Computed values

α-cristobalite SiO2(101) slab bearing 4.9 single silanols (≡Si-OH) per square nanometer of surface, band of the bend of OH bonded to Mo (one mode per cell) at the reacting site before the step O-MoCl3(OH)* + H2O → O-MoCl2(OH)2* + HCl (earlier: MoCl5 binds at O-H and loses Cl as HCl, then H2O replaces the grafted group's Cl with OH, releasing HCl), 1.6 nm² supercell; r²SCAN+rVV10 (remark: not checked against measurements); IR intensity per cell with the field normal to the surface: 0.0 km/mol
Mg1 Se2 Zn1 (P-4m2), substitutional rhenium impurity at the magnesium site, alloy with ordered site occupancies; DD-RSH-CAM; Re–Se nearest-neighbour bond length for charge +3: 2.34 angstrom; distance of the Re atom from the lattice site, charge +3: 0.01 angstrom; Re–Se nearest-neighbour bond length for charge +1: 2.48 angstrom; distance of the Re atom from the lattice site, charge +1: 0.03 angstrom; Re–Se nearest-neighbour bond length for charge 0: 2.56 angstrom; distance of the Re atom from the lattice site, charge 0: 0.06 angstrom
GaN(10-10) terminated by one OH per top Ga and one H per top N, after OH→F substitution of 4.1 per nm², reaction OH(surface) + HF(g) → F(surface) + H2O(g), surface unit cell of 0.99 nm²; r²SCAN+rVV10 (remark: not checked against measurements); ΔEr averaged over coverage from 0 to this value: -0.26 eV; mean ΔE_rxn from 2.0 nm⁻² up to this coverage: -0.26 eV
hydrogenated amorphous silicon carbide (a-SiC:H, 42 at.% H, Si40C44H60 cell), reaction Si-H + H2S → Si-SH + H2 of one molecule with one Si-H bond, scissile bond 1.49 Å, one site picked for a low-lying TS, Si reaction center bound to 1 H and 3 C, departing H bound to 1 Si; transition-state theory on r²SCAN+rVV10 (remark: not checked against measurements; the glass is a bond-switching model; may be several orders of magnitude too high; no tunnelling or back reaction); log10(k/s⁻¹) at 25 °C, with the molecule already next to the bond: -11.5; log10(r/s⁻¹) for the per-bond rate r at 25 °C and an equilibrium gas pressure of 1 bar: -19.7